Computed values

α-cristobalite SiO₂(101) slab bearing 4.9 single silanols (≡Si-OH) per square nanometer of surface, band of the O-H stretch of OH bonded to Si (one mode per cell) at the reacting site before the step B-O-H* + HfCl4 → B-O-HfCl3* + HCl (earlier: BCl3 binds at O-H and loses Cl as HCl, then H2O replaces the grafted group's Cl with OH, releasing HCl (twice)), 1.6 nm² cell by PBEsol (remark: such values missed their lab check in r2SCAN+rVV10) → harmonic wavenumber 3655 cm-1
H-terminated Si(100)-(2×1) (one H per dimer atom), band of the scissor of CH2 bonded to two C (one mode per cell) at the reacting site after the step Si-H* + Ru(EtCp)(dmpd) → Si-Ru(EtCp)* + Hdmpd (dmpd = 2,4-dimethylpentadienyl), 1.2 nm² cell by r2SCAN+rVV10 (remark: the product may have lower forms) → harmonic wavenumber 1454 cm-1
amorphous InGaZnO₄ surface with 6.9 OH groups per nm², band of the Si-O stretch of O bonded to Ga and Si (mixed with the Ga-O stretch of O bonded to Ga and Si; one mode per cell) at the reacting site before the step O-SiH3* + H2O → O-SiH2(OH)* + H2 (earlier: SiH3(NiPr2) binds at O-H and loses NiPr2 as HNiPr2), 1.2 nm² cell by r2SCAN+rVV10 (remark: such values missed their lab check in r2SCAN+rVV10; one small patch, and a learned potential made the glass) → harmonic wavenumber 1018 cm-1, harmonic wavenumber with D in place of H 1008 cm-1
theta-Al₂O₃ (C2/m), Ga_Al–Hᵢ, charge -1, C1 symmetry, local vibrational mode: the 2nd highest of 3 by RPBE at r2SCAN's lattice → harmonic wavenumber 1782 cm-1
H-covered GaN(0001), band of the Ga-H stretch of GaH bonded to three N (2 modes per cell) at the reacting site before the step H* + H* → H2(g) (at two neighbouring top atoms (Ga-H and Ga-H); with H on three top atoms in four), 1.0 nm² cell by r2SCAN+rVV10 → harmonic wavenumber (intensity-weighted mean) 1996 cm-1, anharmonic wavenumber (Morse estimate) 1926 cm-1, harmonic wavenumber with D in place of H 1420 cm-1
Ru(0001) with no preadsorbed species, band of the Cu-O stretch of O bonded to C and Cu (mixed with the skeletal bend at C bonded to two C and O; one mode per cell) at the reacting site after the step Cu(acac)2 → Cu(acac)* + acac*, 1.0 nm² cell by r2SCAN+rVV10 (remark: such values missed their lab check in r2SCAN+rVV10; the product may have lower forms) → harmonic wavenumber 406 cm-1, harmonic wavenumber with D in place of H 391 cm-1